DFT results

HSE06 predicts that orthorhombic silver(I) chromate has a computed direct band gap of 2.97 eV, a density of 5.44 g/cm3 and an energy relative to competing phases of 16 meV/atom. As measured, Ag2CrO4 (Pnma) has a density of 5.625 g/cm³ (orthorhombic).

r2SCAN predicts that orthorhombic Ho<sub>3</sub>RuC<sub>4</sub> (Immm, no. 71) has a ΔH<sub>f</sub> of -0.46 eV atom⁻¹.

PBEsol predicts that orthorhombic CaNbO<sub>3</sub> (120) has a specific surface energy of 1.30 J/m².

r2SCAN, with independent particles gives tetragonal Ti<sub>2</sub>GaSb<sub>3</sub> (P-4m2, no. 115) an extinction coefficient κ of the film at a wavelength of 365 nm of 3.39 and a n (film, λ = 365 nm) of 3.41.

r2SCAN predicts that orthorhombic W<sub>3</sub>B<sub>2</sub> (101) (Cmmm, no. 65) has a specific surface energy of 2.86 J/m².

DD-r2SCANH with spin-orbit coupling gives monoclinic Ba<sub>3</sub>SrMg<sub>4</sub>F<sub>16</sub> (Cm, no. 8) a computed bandgap of 12.56 eV.

r2SCAN predicts that RbCO2N5 (Cc) has an ion-clamped dielectric constant (r²SCAN) of 2.51.

r2SCAN predicts that Dy4ZnS2 (Cmcm) has a density of 7.76 g/cm3, an energy relative to competing phases of 9 meV/atom and a Fermi-level density of states of 0.63 per eV per atom.

r2SCAN gives tetragonal GaAlP<sub>2</sub> (P-4m2, no. 115) an ion-clamped dielectric constant (r²SCAN) of 8.31.

r2SCAN+rVV10 gives tetragonal KRh<sub>2</sub>As<sub>2</sub> (I4/mmm, no. 139) a cell volume per atom of 20.9 A^3/atom.

r2SCAN predicts that ThGe2 (Cmmm) has a shear modulus μ of 55 GPa and an E of 138 GPa.

r2SCAN predicts that tetragonal Hf<sub>5</sub>Ge<sub>3</sub> (411) (I4/mcm, no. 140) has a vacuum work function of 3.82 eV.